Nb2TaC2 (C2/c) by r2SCAN => mean bond length between the Nb site and its 4 nearest neighbours 2.209 Å
V2MnS4Se2 (P3m1) by r²SCAN+rVV10 => computed Eg 0.00 eV
HfPt2Se4Te2 (Cm) by BEEF-vdW => volume 26.8 A^3/atom
V9Cr4 (R-3m), in the V9W4 lattice by PBEsol => magnetic moment per atom 0.06 μB per atom
In2Ga4Te3S3 (Cm), +6.75% shear strain between [010] and [001] by HSE06+D3(BJ) => computed Eg 1.84 eV
Ca2CrI6 (P-31m), external pressure of 1 GPa by r²SCAN+rVV10 => volume 35.8 A^3/atom
HfV2WO10 (P4), at 7.5 GPa by HSE06 => volume 12.0 A^3/atom
Sr2SiPtO6 (I4/m) by r2SCAN => volume 11.2 A^3/atom
RbCoC4O4 (I-4), in the CsCoC4O4 lattice by r2SCAN => average nearest-neighbor distance 1.408 Å, mean bond length between the Rb site and its 4 nearest neighbours 2.986 Å
Ni7Au2 (P-31m) by LDA (remark: doubtful: it includes the strain energy of another functional's geometry) => E_form 0.21 eV/atom
infinite-layer YNiO2 (P4/mmm) by AM05+U => volume 11.2 A^3/atom
FeCo15Ni4 (P4/mmm) by MEAM (force field) (remark: without LO-TO splitting) => highest Γ-point phonon frequency 288 1/cm
BiGaO2S (P4mm) by LDA => computed direct gap Eg,dir 2.143 eV
SrGe2I6 (C2/m), +2% biaxial strain in the (001) plane by LDA (remark: doubtful) => mh* (harmonic average over directions) 0.754 m_e
C4H4BI3N2 (P-1) by rVV10 => E_form -0.19 eV/atom
AgLi2IrH6 (P-3m1) by SG4 => E_form -0.25 eV/atom